Calculated properties

crystal; symmetry; system; method; remark; result
ordered Hf0.5Zr0.5O2; P2_1; yttrium dopant on a hafnium site, alloy with ordered site occupancies; r2SCAN; -; "Q_Bader(Y), q = +1 2.23 e; Q_Bader(Y), q = -1 2.25 e"
2H-MoSe2; P63/mmc; Y on Mo's site; r²SCAN+rVV10; this charge state isn't settled; "Q_Bader(Y), q = 0 1.71 e; Q_Bader(Y), q = -1 1.70 e"